| Formula | Space group | System | Theory | Remark | Result |
|---|---|---|---|---|---|
| monoclinic TaSn2Se6 | C2/m | 2D slab, 1 monolayer | DFT-r2SCAN | - | density of states N(E) averaged over approximately EF ± 0.2 eV 0.176 states/eV per atom |
| (0001)-oriented trigonal Pt2Au surface | P-3m1 | 20.9 Å thick | WC | - | density of states N(E) averaged over approximately EF ± 0.2 eV 1.198 states/eV per atom |
| (0 0 1)-oriented tetragonal Nb2Sn surface | I4/mmm | 18.1 Å thick | DFT-r2SCAN | - | density of states N(E) averaged over approximately EF ± 0.2 eV 0.801 states/eV per atom |
| (1 1 0)-oriented tetragonal Nb2Ru3Al surface | P4/mmm | 8.7 Å thick | optB86b-vdW | doubtful | density of states N(E) averaged over approximately EF ± 0.2 eV 0.540 states/eV per atom |
| (0001)-oriented rhombohedral MgNi2Cu3 surface | R-3m | 18.8 Å thick | BLYP | doubtful | density of states N(E) averaged over approximately EF ± 0.2 eV 0.678 states/eV per atom |
| BaAg2BiAs | P4/nmm | - | HSEsol | doubtful | density of states N(E) averaged over approximately EF ± 0.2 eV 0.258 states/eV per atom |
| (10-10)-oriented hexagonal Mg2RhSi surface | P63/mmc | 7.2 Å thick | DFT (LDA) | - | density of states N(E) averaged over approximately EF ± 0.2 eV 0.515 states/eV per atom |
| (1 1 0)-oriented tetragonal Mg4RhNi surface | P4/mmm | 8.8 Å thick | DFT-HSE06 | doubtful | density of states N(E) averaged over approximately EF ± 0.2 eV 0.324 states/eV per atom |
| (0 1 0)-oriented orthorhombic CoSn4 surface | Ccce | 17.2 Å thick | DFT (LDA) | doubtful | density of states N(E) averaged over approximately EF ± 0.2 eV 0.400 states/eV per atom |
| HfGe2 | P6222 | - | DFT-PBEsol | - | density of states N(E) averaged over approximately EF ± 0.2 eV 0.362 states/eV per atom |
| (0 1 0)-oriented orthorhombic Cu7Zn2Ga2 surface | Imm2 | 10.8 Å thick | DFT-r2SCAN | - | density of states N(E) averaged over approximately EF ± 0.2 eV 0.285 states/eV per atom |
| orthorhombic Pd6NiAl2 | Fmmm | - | DFT-HSE06 | - | density of states N(E) averaged over approximately EF ± 0.2 eV 0.386 states/eV per atom |
| (1 0 0)-oriented monoclinic V3Mo8 surface | C2/m | 4.7 Å thick | DFT-PBEsol | - | density of states N(E) averaged over approximately EF ± 0.2 eV 1.062 states/eV per atom |
| (1 0 0)-oriented orthorhombic Ti2RuNiGe2 surface | Pmn21 | 7.6 Å thick | DFT-r2SCAN | - | density of states N(E) averaged over approximately EF ± 0.2 eV 0.741 states/eV per atom |
| tetragonal SrCa2Au3 | P4/mmm | - | DFT-PBEsol | - | density of states N(E) averaged over approximately EF ± 0.2 eV 0.646 states/eV per atom; GH 22.58 GPa; E_Hill 59.42 GPa; C11 79.46 GPa; C12 39.20 GPa; C13 42.46 GPa |
| rhombohedral SnAsSe3 | R3m | 2D slab, thickness of 2 layers | r²SCAN+D3(BJ) | - | density of states N(E) averaged over approximately EF ± 0.2 eV 0.489 states/eV per atom |
| (1 1 0)-oriented cubic RhZnSn surface | F-43m | 10.7 Å thick | DFT-r2SCAN | doubtful | density of states N(E) averaged over approximately EF ± 0.2 eV 0.481 states/eV per atom |
| (1 1 0)-oriented tetragonal Ti5Co3Al2 surface | P4/mmm | 6.1 Å thick | DFT-PBEsol | - | density of states N(E) averaged over approximately EF ± 0.2 eV 0.954 states/eV per atom; maximum atom-resolved spin moment 0.000 Bohr magnetons |
| (11-20)-oriented trigonal CoAuIn3 surface | P3m1 | 6.7 Å thick | r²SCAN+rVV10 | - | density of states N(E) averaged over approximately EF ± 0.2 eV 0.596 states/eV per atom |
| NbPd | - | thin (100)-oriented layer, ≈9-Å-thick layer with the outermost Nb substituted by Ta, indices in the ordered crystal's lattice basis | DFT (LDA) | - | density of states N(E) averaged over approximately EF ± 0.2 eV 0.980 states/eV per atom |
| (0 0 1)-oriented monoclinic Ta2Pd4Au3 surface | C2/m | 16.3 Å thick | HSEsol | - | density of states N(E) averaged over approximately EF ± 0.2 eV 0.318 states/eV per atom |
| MgPd2Cu | - | thin (110)-oriented layer, around 11 angstroms thick, outermost copper swapped out for gold | DFT-r2SCAN | - | density of states N(E) averaged over approximately EF ± 0.2 eV 0.235 states/eV per atom |
| AuBi2F12 | P-1 | sheet, 2 layers | rVV10 | doubtful: the cells may differ in a second way, such as a distortion that only some of them made, so their differences needn't come from the stated change | density of states N(E) averaged over approximately EF ± 0.2 eV 0.244 states/eV per atom |
| MgTi2Ir2 | P4/mbm | (101) surface, 10.9 Å film | BEEF-vdW | - | density of states N(E) averaged over approximately EF ± 0.2 eV 0.786 states/eV per atom |
| (1 0 1)-oriented tetragonal SmCo2Ge2 surface | I4/mmm | 3.7 Å thick | PBEsol+SOC | - | density of states N(E) averaged over approximately EF ± 0.2 eV 2.774 states/eV per atom; maximum atom-resolved spin moment 5.424 Bohr magnetons; largest single-atom μ_orb (magnitude) 2.032 Bohr magnetons |
| trigonal Al4N2PAs | P3m1 | - | DFT-PBEsol | - | density of states N(E) averaged over approximately EF ± 0.2 eV 0.057 states/eV per atom |
| (0 0 1)-oriented orthorhombic PtPd2Cu surface | Cmcm | 5.7 Å thick | DFT-HSE06 | - | density of states N(E) averaged over approximately EF ± 0.2 eV 0.768 states/eV per atom |
| rhombohedral MnPdTe2 | R3m | - | DFT-HSE06 | - | density of states N(E) averaged over approximately EF ± 0.2 eV 0.363 states/eV per atom; spin polarisation in the vicinity of the Fermi level 21.59 %; maximum atom-resolved spin moment 4.344 Bohr magnetons |
| Mg2LaPt2 | I4/mmm | (100) surface, 8.1 Å film | N12 | doubtful | density of states N(E) averaged over approximately EF ± 0.2 eV 0.472 states/eV per atom |
| monoclinic Zr2NiCu | P21/m | - | vdW-DF-C09 | - | density of states N(E) averaged over approximately EF ± 0.2 eV 0.833 states/eV per atom |
| (1 1 0)-oriented tetragonal Sc5SiS4 surface | I4/m | 5.8 Å thick | DFT-HSE06 | - | density of states N(E) averaged over approximately EF ± 0.2 eV 0.334 states/eV per atom |
| Pd6CuAl2 | Fmmm | - | r²SCAN+D3(BJ) | - | density of states N(E) averaged over approximately EF ± 0.2 eV 0.314 states/eV per atom |